Simulation summary

We ran r2SCAN on Al$_{3}$Zn$_{2}$NiY$_{3}$ [P-62m] and found that its near-Fermi-level density of states (DOS, window half-width ≈ 0.2 eV) is 0.602 states/eV per atom.
When a (110)-oriented surface of Sc$_{8}$C$_{2}$O [C2/m] (5.6 Å film) is calculated with PBEsol, the surface formation energy is 1.49 J/m^2.
We ran r2SCAN on the neutral $\mathrm{V_{Si}}$ defect (site 6 of 9) in ordered Sn$_{0.3125}$Ge$_{0.125}$Si$_{0.5625}$ [P1] (32-atom cell) and found that its mean outward relaxation of the nearest neighbours around the defect is -0.223 Å and its largest atomic shift in the host crystal is 0.731 Å.
When Sn$_{2}$Ni$_{4}$Ca [I4/mcm] is calculated with PBEsol, the near-Fermi-level density of states (DOS, window half-width ≈ 0.4 eV) is 0.679 states/eV per atom.
We ran r2SCAN on the neutral $\mathrm{B_{i}}$ defect in Al$_{3}$Cu$_{2}$Sr [Cmcm] (24-atom cell, from the pure elements) and found that its formation enthalpy is 1.49 eV.
We ran HSE12s on AgPd$_{6}$Fe$_{2}$ [C2/m] and found that its calculated energy gap is 0.00 eV.
When a neutral La-on-K antisite (site 1 of 2) in RbK2LaI6 [R3] (30-atom cell) is calculated with r2SCAN, the mean outward relaxation of the nearest neighbours around the defect is -0.200 Å and the largest atomic shift in the host crystal is 0.475 Å.
When the neutral $\mathrm{V_{Zn}}$ defect in Zn$_{2}$CdMgO$_{4}$ [Pmm2] (32-atom cell) is calculated with LDA (remark: doubtful: the moment doesn't fit the electron count, so bands are partly filled on this k-mesh), the total magnetic moment per cell is 1.712 μ_B and the maximum spin magnetic moment on a single atom is 0.195 μ_B.
When the neutral $\mathrm{Se_{Te}}$ defect (site 2 of 2) in Ge$_{7}$S$_{3}$Se$_{2}$Te$_{2}$ [Cm] (42-atom cell, from the pure elements) is calculated with PBEsol, the formation enthalpy is -0.42 eV.
When Ni$_{2}$PtCo$_{3}$Fe$_{4}$ [P4mm] is calculated with r2SCAN, the formation energy from the elements is -0.15 eV per atom.
We ran HSE06 on the $\mathrm{Y_{Sc}}$ defect in Zr$_{4}$ScN$_{4}$ [I4/m] (1 in 4) and found that its near-Fermi-level density of states (DOS, window half-width ≈ 0.4 eV) is 0.286 states/eV per atom.
We ran SevenNet-0 (machine-learned potential) on a (11-20)-oriented surface of ThNa$_{2}$P$_{2}$ [P-3m1] (10.9 Å film) and found that its surface formation energy is 0.84 J/m^2.
When Sb substituting for Ge in InGeO3 [P-31m] (1 in 6) is calculated with PBEsol (remark: doubtful: two programs disagree under PBEsol), the substitution energy E$_{sub}$ is 2.12 eV.
We ran optPBE-vdW on CuTi$_{2}$H$_{2}$ [I4/mmm] and found that its near-Fermi-level density of states (DOS, window half-width ≈ 0.4 eV) is 0.766 states/eV per atom.
We ran optB88-vdW on a sheet of YSiTe3 [P-31m] (3 layers) and found that its CBM effective mass is 0.34 m0.
When cesium bromodichloride (CsBrCl$_{2}$) [P6$_{3}$/mmc] is calculated with HSE06, the cell volume per atom is 52.0 Å3/atom.